Computed values

* In4SbSe3 in I4/mmm, (100) face, 14.7 Å thick film: r²SCAN+D3(BJ) E_surf 0.5 J m-2
* Ta2NbW5 in I4/mmm, (100) face, 9.0 Å thick film: HSE12s (remark: doubtful: it includes the strain energy of another functional's geometry) E_surf 3.4 J m-2
* Sc5SiS5 in C2/m, (100) face, 16.5 Å thick film: DFT-r2SCAN E_surf 1.6 J m-2
* Cd2HgS3 in Cmc21, (100) surface, 12.4 Å film: Stillinger-Weber (force field) E_surf 0.9 J m-2